When the Ga<sub>Al</sub> defect in α-aluminum(III) oxide is calculated with hybrid DFT (HSE06), the (+/0) thermodynamic transition level above the valence band edge is 0.16 eV and the (+/0) thermodynamic transition level below the conduction band edge is 7.94 eV.

We ran hybrid DFT (HSE06) on the Li<sub>Mg</sub> defect in spinel magnesium scandium selenide (Fd-3m) (remark: further charges may be stable) and found that its (+/−) thermodynamic transition level above the valence band edge is 0.10 eV and its (+/−) thermodynamic transition level below the conduction band edge is 1.93 eV.